Computed values

Q: What does r2SCAN give for a vacancy of Sr next to interstitial H in tetragonal SrTiO3 [I4/mcm] (charge -1) (remark: such values missed their lab check)?
A: The O 1s EB(defective) − EB(pristine) in the initial-state picture for an atom 1.7 Å from the defect centre is 1.02 eV, the initial-state chemical shift of the O 1s binding energy with respect to the defect-free host, averaged over 4 atoms located 2.7 Å from the center of the defect is 0.04 eV, the O 1s EB(defective) − EB(pristine) in the initial-state picture for an atom 2.8 Å from the defect centre is 0.12 eV, the O 1s EB(defective) − EB(pristine) in the initial-state picture for an atom 2.9 Å from the defect centre is 0.07 eV, the initial-state chemical shift of the O 1s binding energy with respect to the defect-free host, averaged over 4 atoms located 3.2 Å from the center of the defect is 0.05 eV and the O 1s EB(defective) − EB(pristine) in the initial-state picture for an atom 3.6 Å from the defect centre is 0.07 eV.

Task: estimate the r2SCAN result for Al on Hf's site next to a vacancy of O in HfZrO4 [Pc] (polar orthorhombic phase, Hf and Zr in alternate (001) planes, charge +1, on the O site with 2 Hf at 2.04 to 2.13 Å and 1 Zr at 2.17 Å) (remark: such values missed their lab check).
Answer: O 1s EB(defective) − EB(pristine) in the initial-state picture for an atom 1.8 Å from the defect centre 0.38 eV, O 1s EB(defective) − EB(pristine) in the initial-state picture for an atom 2.2 Å from the defect centre -0.04 eV, O 1s EB(defective) − EB(pristine) in the initial-state picture for an atom 2.3 Å from the defect centre -0.06 eV, initial-state ΔEB(O 1s), defective minus perfect crystal, for a single atom 2.6 Å from the defect centre (lower signed value of 2 site types there) -0.35 eV, O 1s BE shift vs. defect-free bulk in the initial-state approximation (single atom 2.6 Å from the defect centre, higher-valued of 2 environments at this distance) -0.11 eV and O 1s EB(defective) − EB(pristine) in the initial-state picture for an atom 2.8 Å from the defect centre 0.35 eV

Task: estimate the r2SCAN result for a zinc atom occupying a tin lattice site in rutile SnO2 [P42/mnm] (in the q = -2 charge state) (remark: such values missed their lab check).
Answer: oxygen 1s initial-state chemical shift in binding energy, referenced to the perfect lattice and averaged over the 4 atoms in the lower-valued of 2 distinct sets lying 2.1 Å from the centre of the defect -1.53 eV, initial-state O 1s core-level binding energy shift relative to the pristine crystal, averaged over 2 atoms at 2.1 Å from the defect center (higher value of 2 inequivalent site types at that distance) -1.38 eV and initial-state chemical shift of the O 1s binding energy with respect to the defect-free host, averaged over 4 atoms located 3.6 Å from the center of the defect -0.67 eV

Task: estimate the r2SCAN result for a pair made of an aluminum atom occupying a silicon lattice site and an arsenic atom occupying a silicon lattice site in alpha-quartz SiO2 (in the q = 0 charge state) (remark: such values missed their lab check).
Answer: O 1s EB(defective) − EB(pristine) in the initial-state picture for an atom 0.7 Å from the defect centre 0.78 eV, initial-state ΔEB(O 1s), defective minus perfect crystal, for a single atom 2.3 Å from the defect centre (lower signed value of 2 site types there) -1.20 eV, O 1s BE shift vs. defect-free bulk in the initial-state approximation (single atom 2.3 Å from the defect centre, higher-valued of 2 environments at this distance) 1.52 eV, initial-state ΔEB(O 1s), defective minus perfect crystal, for a single atom 2.7 Å from the defect centre (lower signed value of 2 site types there) -1.30 eV, O 1s BE shift vs. defect-free bulk in the initial-state approximation (single atom 2.7 Å from the defect centre, higher-valued of 2 environments at this distance) 1.55 eV and O 1s EB(defective) − EB(pristine) in the initial-state picture for an atom 2.8 Å from the defect centre -1.29 eV

Task: estimate the r2SCAN result for In on Zr's site in monoclinic ZrO2 [P21/c] (charge -1) (remark: such values missed their lab check).
Answer: O 1s EB(defective) − EB(pristine) in the initial-state picture for an atom 3.6 Å from the defect centre -0.17 eV

Q: What does r2SCAN give for a pair made of a hafnium atom occupying an indium lattice site and the fluorine interstitial in InGaZnO4 [P2/m] (Ga and Zn arranged in rows, 0 charge state, 6-fold oxygen-coordinated In site, bond lengths 2.17 to 2.23 Å) (remark: such values missed their lab check)?
A: The initial-state chemical shift of the O 1s binding energy with respect to the defect-free host, averaged over 2 atoms located 1.9 Å from the center of the defect is -0.45 eV, the O 1s EB(defective) − EB(pristine) in the initial-state picture for an atom 2.1 Å from the defect centre is -0.19 eV, the O 1s EB(defective) − EB(pristine) in the initial-state picture for an atom 2.2 Å from the defect centre is 0.13 eV, the O 1s EB(defective) − EB(pristine) in the initial-state picture for an atom 3.0 Å from the defect centre is -0.14 eV, the initial-state ΔEB(O 1s), defective minus perfect crystal, for a single atom 3.1 Å from the defect centre (lower signed value of 2 site types there) is -0.37 eV and the initial-state O 1s core-level binding energy shift relative to the pristine crystal, averaged over 2 atoms at 3.1 Å from the defect center (higher value of 2 inequivalent site types at that distance) is -0.23 eV.

Q: What does r2SCAN give for a pair made of a nitrogen atom occupying an oxygen lattice site and a vacancy on the oxygen sublattice in α-Al2O3 [R-3c] (in the q = +1 charge state) (remark: such values missed their lab check)?
A: The O 1s EB(defective) − EB(pristine) in the initial-state picture for an atom 2.2 Å from the defect centre is 0.17 eV, the initial-state ΔEB(O 1s), defective minus perfect crystal, for a single atom 2.4 Å from the defect centre (lower signed value of 2 site types there) is 0.21 eV, the O 1s BE shift vs. defect-free bulk in the initial-state approximation (single atom 2.4 Å from the defect centre, higher-valued of 2 environments at this distance) is 0.59 eV, the initial-state ΔEB(O 1s), defective minus perfect crystal, for a single atom 2.9 Å from the defect centre (lower signed value of 2 site types there) is 0.58 eV, the O 1s BE shift vs. defect-free bulk in the initial-state approximation (single atom 2.9 Å from the defect centre, higher-valued of 2 environments at this distance) is 0.82 eV and the O 1s EB(defective) − EB(pristine) in the initial-state picture for an atom 3.1 Å from the defect centre is 0.33 eV.

Q: What does r2SCAN give for a germanium–oxygen divacancy in rutile GeO2 (in the q = -2 charge state) (remark: such values missed their lab check)?
A: The initial-state O 1s BE shift vs. pristine bulk (2-atom average, 2.9 Å from defect center, 2nd highest value of 3 site types there) is -0.33 eV, the initial-state O 1s core-level binding energy shift relative to pristine bulk, averaged over 2 atoms at 2.9 Å from the defect center (highest value among 3 inequivalent site types at that distance) is -0.21 eV, the initial-state chemical shift of the O 1s binding energy with respect to the defect-free host, averaged over 2 atoms located 3.4 Å from the center of the defect is 0.03 eV, the Ge 2p EB(defective) − EB(pristine) in the initial-state picture for an atom 3.5 Å from the defect centre is -1.45 eV, the O 1s EB(defective) − EB(pristine) in the initial-state picture for an atom 3.5 Å from the defect centre is -0.54 eV and the O 1s EB(defective) − EB(pristine) in the initial-state picture for an atom 3.6 Å from the defect centre is -0.29 eV.

Task: estimate the r2SCAN result for the hydrogen interstitial in β-Ga2O3 (in the q = +1 charge state) (remark: such values missed their lab check).
Answer: O 1s EB(defective) − EB(pristine) in the initial-state picture for an atom 1.1 Å from the defect centre 1.89 eV, O 1s EB(defective) − EB(pristine) in the initial-state picture for an atom 1.4 Å from the defect centre 1.13 eV, initial-state chemical shift of the O 1s binding energy with respect to the defect-free host, averaged over 4 atoms located 2.6 Å from the center of the defect 0.39 eV, initial-state chemical shift of the O 1s binding energy with respect to the defect-free host, averaged over 2 atoms located 3.3 Å from the center of the defect 0.37 eV and O 1s EB(defective) − EB(pristine) in the initial-state picture for an atom 3.4 Å from the defect centre 0.32 eV

Q: What does r2SCAN give for Zr on Hf's site next to interstitial O in monoclinic HfO2 [P21/c] (charge 0, on the O site with 3 Hf at 2.04 to 2.14 Å) (remark: such values missed their lab check)?
A: The initial-state O 1s core-level binding-energy shift relative to the perfect crystal (single atom 3.5 Å from the defect center, highest value among 3 inequivalent sites at that distance) is 0.08 eV, the O 1s EB(defective) − EB(pristine) in the initial-state picture for an atom 3.6 Å from the defect centre is -0.09 eV, the O 1s EB(defective) − EB(pristine) in the initial-state picture for an atom 3.9 Å from the defect centre is -0.02 eV and the O 1s EB(defective) − EB(pristine) in the initial-state picture for an atom 5.1 Å from the defect centre is 0.14 eV.

Q: What does r2SCAN give for interstitial oxygen in bixbyite Y2O3 (in the q = -2 charge state) (remark: such values missed their lab check)?
A: The O 1s EB(defective) − EB(pristine) in the initial-state picture for an atom 0.0 Å from the defect centre is -1.54 eV, the initial-state chemical shift of the O 1s binding energy with respect to the defect-free host, averaged over 3 atoms located 2.6 Å from the center of the defect is -0.86 eV, the initial-state chemical shift of the O 1s binding energy with respect to the defect-free host, averaged over 3 atoms located 2.7 Å from the center of the defect is -0.76 eV, the initial-state chemical shift of the O 1s binding energy with respect to the defect-free host, averaged over 3 atoms located 3.7 Å from the center of the defect is -0.49 eV and the initial-state chemical shift of the O 1s binding energy with respect to the defect-free host, averaged over 2 atoms located 4.1 Å from the center of the defect is -0.54 eV.

Task: estimate the r2SCAN result for a pair made of the hydrogen interstitial and the hydrogen interstitial in zircon-type ZrSiO4 (in the q = 0 charge state) (remark: such values missed their lab check).
Answer: initial-state chemical shift of the O 1s binding energy with respect to the defect-free host, averaged over 2 atoms located 2.1 Å from the center of the defect -0.33 eV, initial-state chemical shift of the O 1s binding energy with respect to the defect-free host, averaged over 2 atoms located 2.2 Å from the center of the defect 0.00 eV, initial-state chemical shift of the O 1s binding energy with respect to the defect-free host, averaged over 2 atoms located 2.5 Å from the center of the defect 0.18 eV, Si 2p EB(defective) − EB(pristine) in the initial-state picture for an atom 2.5 Å from the defect centre 0.04 eV, initial-state chemical shift of the Si 2p binding energy with respect to the defect-free host, averaged over 2 atoms located 2.9 Å from the center of the defect -0.09 eV and initial-state chemical shift of the O 1s binding energy with respect to the defect-free host, averaged over 2 atoms located 3.1 Å from the center of the defect 0.01 eV

Q: What does r2SCAN give for a pair made of a tungsten atom occupying an indium lattice site and a vacancy on the indium sublattice in bixbyite In2O3 (Q = 0 e, one In site with CN = 6, d(In–O) = 2.18 Å, the other with CN = 6, d(In–O) = 2.13–2.23 Å) (remark: such values missed their lab check)?
A: The O 1s EB(defective) − EB(pristine) in the initial-state picture for an atom 3.1 Å from the defect centre is -0.82 eV, the O 1s EB(defective) − EB(pristine) in the initial-state picture for an atom 3.5 Å from the defect centre is 0.74 eV and the initial-state chemical shift of the O 1s binding energy with respect to the defect-free host, averaged over 2 atoms located 3.9 Å from the center of the defect is -1.12 eV.

Task: estimate the r2SCAN result for an aluminum–oxygen divacancy in rhombohedral LaAlO3 [R-3c] (in the q = -1 charge state) (remark: such values missed their lab check).
Answer: oxygen 1s initial-state chemical shift in binding energy, referenced to the perfect lattice and averaged over the 3 atoms in the lower-valued of 2 distinct sets lying 2.2 Å from the centre of the defect -0.76 eV, O 1s BE shift vs. defect-free bulk in the initial-state approximation (single atom 2.2 Å from the defect centre, higher-valued of 2 environments at this distance) -0.70 eV, O 1s EB(defective) − EB(pristine) in the initial-state picture for an atom 3.0 Å from the defect centre -0.71 eV, oxygen 1s initial-state chemical shift in binding energy, referenced to the perfect lattice and averaged over the 2 atoms in the lower-valued of 2 distinct sets lying 3.2 Å from the centre of the defect 0.23 eV, O 1s BE shift vs. defect-free bulk in the initial-state approximation (single atom 3.2 Å from the defect centre, higher-valued of 2 environments at this distance) 0.31 eV and O 1s EB(defective) − EB(pristine) in the initial-state picture for an atom 3.3 Å from the defect centre 0.29 eV

Task: estimate the r2SCAN result for a pair made of a silver atom occupying a zinc lattice site and interstitial zinc in zincite (ZnO) (in the q = +1 charge state) (remark: such values missed their lab check).
Answer: initial-state chemical shift of the O 1s binding energy with respect to the defect-free host, averaged over 2 atoms located 1.9 Å from the center of the defect 0.77 eV, O 1s EB(defective) − EB(pristine) in the initial-state picture for an atom 2.4 Å from the defect centre 0.57 eV, O 1s EB(defective) − EB(pristine) in the initial-state picture for an atom 2.9 Å from the defect centre 0.11 eV, O 1s EB(defective) − EB(pristine) in the initial-state picture for an atom 3.1 Å from the defect centre 0.88 eV and initial-state chemical shift of the O 1s binding energy with respect to the defect-free host, averaged over 2 atoms located 3.6 Å from the center of the defect 0.55 eV